Simulation summary

PdTi7Ge4 (P-3m1, trigonal) by r²SCAN → density of states within about 0.4 eV of the Fermi level 0.691 states/eV per atom
Mn2RuSn (F-43m, cubic), up-down-up-down spin configuration by WC → density of states within about 0.4 eV of the Fermi level 1.002 states/eV per atom, largest spin moment on one atom 3.378 μB, energy relative to the parallel start -93.97 meV per Mn atom
AgCuHgGeSe4 (Ama2, orthorhombic), -1.2% strain applied along the [100] axis by HSE06 → density of states within about 0.4 eV of the Fermi level 0.256 states/eV per atom
Pd3PtCu4 (Im-3m) by HSE06 → density of states within about 0.4 eV of the Fermi level 0.558 states/eV per atom
NbFe2Co8 (C2/m, monoclinic), +5.4% [010]/[100] shear strain by PBEsol → density of states within about 0.4 eV of the Fermi level 1.191 states/eV per atom, spin polarisation near the Fermi level -29.44 %, largest spin moment on one atom 2.419 μB, energy relative to the unstrained cell 14.83 meV/atom, shear stress 8.016 GPa
W3ZrS7Te (P3m1, trigonal) by LAK → density of states within about 0.4 eV of the Fermi level 0.164 states/eV per atom
WS3 (P-1, triclinic) by r²SCAN+rVV10 → density of states within about 0.4 eV of the Fermi level 0.222 states/eV per atom
TaSeS (R3m, rhombohedral), R3m chemical order, 40% hetero-pairs by rev-vdW-DF2 → density of states within about 0.4 eV of the Fermi level 0.649 states/eV per atom, energy relative to the R3m order with 15% unlike pairs -9.653 meV/atom
FeCo3Pd (P1, triclinic), Cm-ordered by r²SCAN → density of states within about 0.4 eV of the Fermi level 0.845 states/eV per atom, spin polarisation near the Fermi level -69.79 %, largest spin moment on one atom 3.049 μB
Zr4FeN2 (Cmcm, orthorhombic), magnetic ordering: ferromagnetic by PBEsol → density of states within about 0.4 eV of the Fermi level 0.553 states/eV per atom, spin polarisation near the Fermi level -0.02 %
Lu6Se5 (C2/m, monoclinic), biaxially strained by -0.8% in the (001) plane by SOGGA → density of states within about 0.4 eV of the Fermi level 0.545 states/eV per atom
Zr8Co3Cu (C222, orthorhombic), biaxially strained by +1% in the (010) plane by PBEsol → density of states within about 0.4 eV of the Fermi level 1.210 states/eV per atom, energy relative to the unstrained cell 1.153 meV/atom, mean in-plane stress, positive in tension 0.983 GPa
TaNbW2Co8 (P3m1) by vdW-DF-cx → density of states within about 0.4 eV of the Fermi level 1.490 states/eV per atom
NbW (P4/nmm, tetragonal) by vdW-DF3-opt2 → density of states within about 0.4 eV of the Fermi level 0.658 states/eV per atom
CoMn (P4/mmm, tetragonal), same cell size and shape as IrMn by PBEsol → density of states within about 0.4 eV of the Fermi level 1.571 states/eV per atom, spin polarisation near the Fermi level -31.22 %, shear modulus (Hill average) 61.18 GPa, Young's modulus (Hill average) 125.0 GPa, largest spin moment on one atom 2.954 μB, Poisson's ratio (Hill average) 0.021
Nb2Co8NiGa (P3m1, trigonal) by TM → density of states within about 0.4 eV of the Fermi level 1.230 states/eV per atom, spin polarisation near the Fermi level -29.05 %, largest spin moment on one atom 1.572 μB
ScAu4As2 (P42/mnm, tetragonal), same cell size and shape as ScCu4As2 by HSE06 → density of states within about 0.4 eV of the Fermi level 0.212 states/eV per atom
Ca3Fe2PbO9 (P-3m1, trigonal) by r²SCAN → density of states within about 0.4 eV of the Fermi level 0.131 states/eV per atom, spin polarisation near the Fermi level 17.95 %, largest spin moment on one atom 2.755 μB
Mg2Al2FeS6 (C2/m) by r²SCAN → density of states within about 0.4 eV of the Fermi level 0.235 states/eV per atom, spin polarisation near the Fermi level -99.76 %, largest spin moment on one atom 3.490 μB
La2Cu2O5 (Pbam, orthorhombic), biaxially strained by +1.2% in the (001) plane by HSE12s+SOC → density of states within about 0.4 eV of the Fermi level 0.188 states/eV per atom
Cu4Ag2Al9 (C2/m, monoclinic), [010] axis strained by +1.5%, remaining dimensions unchanged by AM05 → density of states within about 0.4 eV of the Fermi level 0.320 states/eV per atom
CoCu11 (C2/m), +4.5% biaxial strain in the (010) plane by r²SCAN+rVV10 → density of states within about 0.4 eV of the Fermi level 0.341 states/eV per atom, spin polarisation near the Fermi level -13.70 %, largest spin moment on one atom 1.935 μB
NbW3S3Se5 (P3m1, trigonal) by v2-sregTM → density of states within about 0.4 eV of the Fermi level 0.249 states/eV per atom
VMoB3 (Cmcm, orthorhombic) by HSE06 → density of states within about 0.4 eV of the Fermi level 0.289 states/eV per atom
WSnS4 (Pmmn, orthorhombic) by r²SCAN → density of states within about 0.4 eV of the Fermi level 0.317 states/eV per atom
Ga4N2PAs (P3m1), P3m1 order with 40% unlike pairs by PBEsol → density of states within about 0.4 eV of the Fermi level 0.093 states/eV per atom
Fe2BC3 (Fmm2, orthorhombic), same cell size and shape as Ru2BC3 by SCAN+rVV10 → density of states within about 0.4 eV of the Fermi level 0.433 states/eV per atom, spin polarisation near the Fermi level -69.45 %, largest spin moment on one atom 2.843 μB
Hf4CO (Cmmm, orthorhombic) by r²SCAN → density of states within about 0.4 eV of the Fermi level 0.409 states/eV per atom, energy relative to the I41md order 4.910 meV/atom
ordered Ni3Te0.5Se3.5 (Cm, monoclinic), same cell size and shape as Pd6TeSe7 by rVV10 → density of states within about 0.4 eV of the Fermi level 0.677 states/eV per atom
Pd3Mg7 (Im-3m, cubic) by PBEsol (remark: doubtful) → density of states within about 0.4 eV of the Fermi level 0.373 states/eV per atom
WVO4 (I41md), +3% uniaxial strain along [100] by r²SCAN → density of states within about 0.4 eV of the Fermi level 0.364 states/eV per atom, energy relative to the unstrained cell 13.21 meV/atom, uniaxial stress, positive in tension 13.75 GPa
Cr5B3 (I4/mcm, tetragonal) by r²SCAN → density of states within about 0.4 eV of the Fermi level 0.748 states/eV per atom